First-principles data

At the r²SCAN+D4 level, TeSe₂ (space group P-3m1) shows an energy cost of exfoliation per unit area (ΔE_exf) of 17.5 meV/Å^2.